Computed values

Crystal	Space group	Theory	Result
BaO$_7$Sr$_2$Ti$_2$	I4/mmm	DFT (r2SCAN)	linear pressure coefficient of E$_g$ 14.7 meV/GPa; calculated hydrostatic deformation potential of the gap (dE_g/dlnV) -2.21 eV; calculated volume deformation potential of the minimum direct band gap -1.61 eV; inverse volume compressibility 150 GPa
Ba$_7$Bi$_4$O	C2/m	r2SCAN+rVV10	energy above the ground-state hull 110 meV atom⁻¹; cohesive energy (E$_{coh}$) 3.77 eV per atom; density 5.74 g cm⁻³; heat of formation with spin-orbit effects included -1.377 eV per atom